a Si dangling bond backed by three C near the nitrided SiO₂/4H-SiC interface on the polar faces (0.7 Å into the 4H-SiC from interface 1, the Si face, (0001), of 4H-SiC against nitrided SiO2) was studied in HSE06 (remark: one site in one model; shallow levels aren't counted), where its q(EF = E_VBM), 4H-SiC equals 1 e and its defect charge state with the Fermi level at the conduction band edge of 4H-SiC equals -1 e.
an N dangling bond (backed by two Si) near the interface of SiO2 on Si3N4 (model 2) (1.2 Å into the amorphous Si3N4 from interface 2) was studied in TASK (remark: one site in one model; the same calculation in HSE06 missed its lab check), where its defect level (0/-1) above EV of a-Si₃N₄ equals 1.19 eV.
the reaction GaBr₂I(g) → GaBrI(g) + Br(g) was studied in PBE0-D3(BJ)//ωB97X-D3(BJ) (remark: not checked against measurements), where its ΔE_diss(0 K) equals 3.41 eV.
Within optB88-vdW//rev-vdW-DF2, SiH2Cl2 adsorbed on Ni/Si-terminated NiSi(111) (remark: the same calculation in rev-vdW-DF2 missed its lab check on binding energies) is found to have a Gibbs free energy change on adsorption (harmonic) at 200 °C and 10 Pa of 0.67 eV, a Gibbs free energy change on adsorption (harmonic) at 300 °C and 10 Pa of 0.90 eV and a Gibbs free energy change on adsorption (harmonic) at 400 °C and 10 Pa of 1.12 eV.